DFT results

NbSiBi (P4/nmm); r²SCAN; volume per atom: 19.6 Å³/atom
Hf5Rh4Cu (P4/mmm); MS1; density of electronic states g(E) within roughly 0.4 eV on either side of the Fermi level: 0.770 states/eV per atom
MgCdSSe (Cm), Na dopant on a Mg site (next to 1 S and 3 Se), site fraction 1/8; HSE (remark: doubtful: it includes the strain energy of another functional's geometry); energy of substitution: 2.58 eV
scandium lead hafnium oxide Sc2PbHfO6 (R3); TM; calculated largest energy gap near the Fermi level: 3.166 eV; calculated occupied-unoccupied gap: 3.166 eV